orthorhombic C3H3IO2 (No. 64), at p = 2 GPa
functional: HSE06+D3(BJ)
electron effective mass: 1.60 electron masses

Li2CdSiS2Se2 (Cc), -1.5% biaxial strain in the (001) plane
functional: DFT (r2SCAN)
electron effective mass: 0.25 electron masses

monoclinic MgBi2O4 (No. 12), in the CdBi2O4 lattice
functional: r2SCAN+rVV10
remark: doubtful
electron effective mass: 0.56 electron masses

orthorhombic ZrS3 (No. 63), +1% uniaxial deformation along [001]
functional: rev-vdW-DF2
electron effective mass: 0.78 electron masses